Calculated properties

formula  space group  functional  reflectance (450 nm) [%]  reflectance (550 nm) [%]  reflectance (633 nm) [%]  reflectance (650 nm) [%]
Nb3N  No. 62  r²SCAN  56  57  59  59
Ta2Ni3Pt2  No. 12  r²SCAN  54  52  51  51
LaAg2Ga2  No. 139  r²SCAN  47  53  57  58
Sr2Mg5As3N2  No. 139  r²SCAN  29  21  15  15
Ti5In  P-62m  r²SCAN  54  55  57  58
Sc5IrZn4  No. 123  r²SCAN  43  46  50  52
CuZnSb  No. 216  r²SCAN  71  60  51  50
CaZrAu2Ga2  No. 187  r²SCAN  50  48  48  48